Task: estimate the r2SCAN+rVV10 result for an antipolar o-HfO$_{2}$ (100) film (Pbca, freestanding, 6 cation layers thick) (indexing cell 10.0 Å × 5.2 Å × 5.0 Å, H$_{2}$O uptake of 3 per 26 Å² per side) (remark: not checked against measurements).
Answer: effective coordination number in cation layer 1 (counted from the surface, mean of both faces) 6.8, effective coordination number in cation layer 2 (counted from the surface, mean of both faces) 6.9 and effective coordination number in cation layer 3 (counted from the surface, mean of both faces) 6.9